Calculated properties

Crystal	Symmetry	Case	Method	Remark	Result
ordered Hf₀.₅Zr₀.₅O₂	Cmmm, #65	point defect Sc(Zr)	DD-RSH-CAM	less sure for a partly filled d or f shell; the carriers may be the host's own; a charge may not be stable; this method missed its lab check	(+/0) level relative to the valence band maximum 1.06 eV; (+/0) level's depth below the conduction band minimum 5.46 eV
wurtzite GaN	-	Ca(Ga)–Mg(Ga) complex, in its lowest form at each charge	DD-r2SCAN	the pair may not be bound; not checked against measurements	(−/2−) level relative to the valence band maximum 1.61 eV; pressure coefficient of the energy separation from the VBM up to the (-1/-2) level 5 meV/GPa; pressure coefficient of E_C − ε(-1/-2) 33 meV/GPa
corundum (Al₂O₃)	-	Si(Al)–Zr(Al) complex, in its lowest form at each charge	r²SCAN	the pair may not be bound; its two charges lie on unlike sites or axes; not checked against measurements	(2+/0) level relative to the valence band maximum 4.61 eV; pressure coefficient of the energy separation from the VBM up to the (+2/0) level 26 meV/GPa; pressure coefficient of E_C − ε(+2/0) 23 meV/GPa
zircon (ZrSiO₄)	-	P(Si)–Hᵢ complex, in its lowest form at each charge	DD-r2SCAN	the pair may not be bound; not checked against measurements	(2+/0) level relative to the valence band maximum 5.02 eV; pressure coefficient of the energy separation from the VBM up to the (+2/0) level -3 meV/GPa; pressure coefficient of E_C − ε(+2/0) 30 meV/GPa
cubic Y2O3	Ia-3	Co on Y's site, on the Y site with 6 O neighbours at a mean 2.28 Å, net spin 5 μB at charge +3 and 6 μB at charge +2	DD-r2SCAN	the same atoms are lower as another defect; may be a broken-symmetry spin state; the spin is unsure; the host itself traps this carrier about as well	(3+/2+) level relative to the valence band maximum 1.04 eV; (3+/2+) level's depth below the conduction band minimum 5.78 eV
rock-salt PbS	-	point defect Zr(Pb)	HSE06 + a hydrogenic model with r2SCAN's band mass	spin-orbit coupling matters here, and is left out; less sure for a partly filled d or f shell; this method missed its lab check	(2+/+) level relative to the valence band maximum 0.80 eV; (2+/+) level's depth below the conduction band minimum 0.00 eV; (+/0) level relative to the valence band maximum 0.80 eV; (+/0) level's depth below the conduction band minimum 0.00 eV
monoclinic ZrO₂	P2₁/c, #14	point defect Tc(Zr), net spin 3 μB at charge 0 and 2 μB at charge -1	HISS	this method missed its lab check	(0/−) level relative to the valence band maximum 4.35 eV; (0/−) level's depth below the conduction band minimum 1.79 eV
Si2CN4	Aea2	Pt on Si's site	G0W0 from r2SCAN + r2SCAN relaxation energies	spin-orbit coupling matters here, and is left out; less sure for a partly filled d or f shell; an unsure finite-size correction; the carriers may be the host's own; a charge may not be stable; the host's gap may be too narrow; not converged with the cell's size; not checked against measurements	(3−/4−) level relative to the valence band maximum 6.02 eV
ordered Ga₀.₂₅Al₀.₇₅P	P4̄3m, #215	point defect Ba(Ga), an ordered alloy	HSE	not checked against measurements	(+/0) level relative to the valence band maximum 0.44 eV; (+/0) level's depth below the conduction band minimum 1.87 eV; (0/−) level relative to the valence band maximum 0.94 eV; (0/−) level's depth below the conduction band minimum 1.36 eV
added Ir atom in a-HfSiO₄	-	mean over cells' lowest sites	DD-PBE0 on r2SCAN geometries	not checked against measurements; a learned potential made the glass	(+/−) level relative to the valence band maximum 4.51 eV
2% biaxially compressed free-standing ML 2H-WSe₂ containing one Ti_W defect	-	-	dielectric-dependent range-separated hybrid r2SCAN	such values missed their lab check	(−/2−) level relative to the valence band maximum 1.90 eV; (−/2−) level's depth below the conduction band minimum 0.76 eV; (-1/-2) charge transition level relative to the vacuum level -3.80 eV
ferroelectric orthorhombic HfO₂	-	Y(Hf)–Hᵢ complex, in its lowest form at each charge	r²SCAN	one charge would lose its carrier to a band; not checked against measurements	(+/0) level relative to the valence band maximum -0.12 eV; pressure coefficient of the energy separation from the VBM up to the (+1/0) level -5 meV/GPa; pressure coefficient of E_C − ε(+1/0) 16 meV/GPa
rhombohedral LaAlO3	R-3c	interstitial Au	r2SCAN with HSE06 band edges	a lower state may be missing; spin-orbit coupling matters here, and is left out; less sure for a partly filled d or f shell; r2SCAN misplaces the host's 4f levels; an unsure finite-size correction; a charge may not be stable; the host's gap may be too narrow	(3+/2+) level relative to the valence band maximum 1.99 eV; (3+/2+) level's depth below the conduction band minimum 3.33 eV
w-AlN	-	Ge(Al)–Zn(Al) complex, in its lowest form at each charge	HSE	the pair may not be bound; not checked against measurements	(0/2−) level relative to the valence band maximum 5.19 eV; pressure coefficient of the energy separation from the VBM up to the (0/-2) level 29 meV/GPa; pressure coefficient of E_C − ε(0/-2) 14 meV/GPa
4H-SiC	-	Ti(Si)–V(Si) complex, on the hexagonal site of Si and the quasi-cubic site of Si, net spin 2 μB at charge 0 and 3 μB at charge -1, in a metastable form at charge 0	DD-r2SCAN	the same atoms are lower as another defect; may be a broken-symmetry spin state; the spin is unsure; the pair isn't bound at some charges	(0/−) level relative to the valence band maximum 1.20 eV; (0/−) level's depth below the conduction band minimum 2.30 eV
ordered Mg₀.₂₅Zn₀.₇₅Se	P4̄3m, #215	point defect Fᵢ, an ordered alloy	DD-RSH-CAM	a lower state may be missing; this method missed its lab check	(+/−) level relative to the valence band maximum 0.90 eV; (+/−) level's depth below the conduction band minimum 2.47 eV
rutile GeO₂	-	point defect Mo(Ge), net spin 0 μB at charge +2 and 1 μB at charge +1	r²SCAN	this method missed its lab check	(2+/+) level relative to the valence band maximum 0.06 eV; (2+/+) level's depth below the conduction band minimum 2.44 eV
luzonite-type Ga₀.₇₅Al₀.₂₅As	-	point defect Ba(Ga), an ordered alloy	DD-RSH-CAM	this method missed its lab check	(+/0) level relative to the valence band maximum 0.28 eV; (+/0) level's depth below the conduction band minimum 1.61 eV; (0/−) level relative to the valence band maximum 0.74 eV; (0/−) level's depth below the conduction band minimum 1.15 eV
MgAl₂O₄ spinel	-	point defect Ptᵢ	DD-RSH-CAM	a lower state may be missing; spin-orbit coupling matters here, and is left out; less sure for a partly filled d or f shell; the host's gap may be too wide; this method missed its lab check	(2+/+) level relative to the valence band maximum 4.57 eV; (2+/+) level's depth below the conduction band minimum 4.66 eV; (+/0) level relative to the valence band maximum 4.93 eV; (+/0) level's depth below the conduction band minimum 4.30 eV; (0/2−) level relative to the valence band maximum 7.15 eV; (0/2−) level's depth below the conduction band minimum 2.08 eV
ordered In₀.₅Al₀.₅P	P4̄m2, #115	point defect Mn(In)	HSE	less sure for a partly filled d or f shell; this method missed its lab check	(0/−) level relative to the valence band maximum 0.43 eV; (0/−) level's depth below the conduction band minimum 1.83 eV
rock-salt MgO	-	point defect Au(Mg), net spin 0 μB at charge +3 and 1 μB at charge +2	HISS	this method missed its lab check	(3+/2+) level relative to the valence band maximum 1.23 eV; (3+/2+) level's depth below the conduction band minimum 6.58 eV
added Ni atom in a-Al₂SiO₅	-	mean over cells' lowest sites	PBEsol on r2SCAN geometries	not checked against measurements; a learned potential made the glass	(2+/+) level relative to the valence band maximum 1.23 eV; (+/0) level relative to the valence band maximum 2.22 eV; (0/−) level relative to the valence band maximum 3.67 eV
MgZnO2	Pmc21	Ru on Mg's site, an ordered alloy	HSE	less sure for a partly filled d or f shell; a charge may not be stable; the host's gap may be too narrow	(3+/2+) level relative to the valence band maximum 0.30 eV; (3+/2+) level's depth below the conduction band minimum 3.57 eV
alpha-MoO3	Pnma	interstitial W	HSE	a lower state may be missing; spin-orbit coupling matters here, and is left out; less sure for a partly filled d or f shell; the host's gap is unsure; this method missed its lab check	(5+/3+) level relative to the valence band maximum 1.83 eV; (5+/3+) level's depth below the conduction band minimum 1.69 eV
Mo-site Mg in free-standing 2H-MoSe₂ single layer	-	-	r2SCAN+rVV10 + spin-orbit coupling	such values missed their lab check	(−/2−) level relative to the valence band maximum 1.69 eV; (−/2−) level's depth below the conduction band minimum -0.23 eV; (-1/-2) charge transition level relative to the vacuum level -3.79 eV
diamond-cubic Ge	Fd3̄m, #227	interstitial vanadium atom, in its lowest form at each charge	r²SCAN	-	(2+/+) level relative to the valence band maximum 0.19 eV; pressure coefficient of the energy separation from the VBM up to the (+2/+1) level -12 meV/GPa; pressure coefficient of E_C − ε(+2/+1) 59 meV/GPa
YAG (Y₃Al₅O₁₂)	Ia3̄d, #230	point defect Pdᵢ	r2SCAN with HSE06 band edges	a lower state may be missing; less sure for a partly filled d or f shell; an unsure finite-size correction; the host's gap may be too narrow	(3+/2+) level relative to the valence band maximum 1.02 eV; (3+/2+) level's depth below the conduction band minimum 5.23 eV
InGaZnO4	P2/m	Sn on Ga's site next to a vacancy of In, with its cations ordered, on the In site with 6 O neighbours at a mean 2.19 Å, net spin 2 μB at charge +2 and 1 μB at charge +1	HSE	the same atoms are lower as another defect	(2+/+) level relative to the valence band maximum 0.61 eV; (2+/+) level's depth below the conduction band minimum 2.41 eV
added Co atom in a-Ta₂O₅	-	mean over cells' lowest sites	HSE06 on r2SCAN geometries	not checked against measurements; a learned potential made the glass; charge or spin leaves the guest in some cells; an electronic state is unsure	(+/0) level relative to the valence band maximum 4.46 eV
freestanding 2H-phase MoS₂ monolayer with one S atom replaced by P under 4% in-plane biaxial tension	-	-	r2SCAN+rVV10	the carrier is lower when delocalised; such values missed their lab check	(+/0) level relative to the valence band maximum -0.72 eV; (+/0) level's depth below the conduction band minimum 1.60 eV; (+1/0) charge transition level relative to the vacuum level -6.63 eV
monolayer penta-PdSe₂ (free-standing) containing Si_Se	-	-	dielectric-dependent range-separated hybrid r2SCAN	such values missed their lab check	(0/−) level relative to the valence band maximum 2.41 eV; (0/−) level's depth below the conduction band minimum 0.39 eV; (0/-1) charge transition level relative to the vacuum level -3.89 eV
ZB InP	-	point defect Rh(In), net spin 1 μB at charge +1 and 2 μB at charge 0	DD-r2SCAN	the spin is unsure	(+/0) level relative to the valence band maximum 0.55 eV; (+/0) level's depth below the conduction band minimum 0.92 eV